| formula | space group | system | method | linear-response mean-field estimate of the Curie point [K] |
|---|---|---|---|---|
| CuFeF6 | R-3 | transition: Curie | PBE+U linear response, mean field | 744 |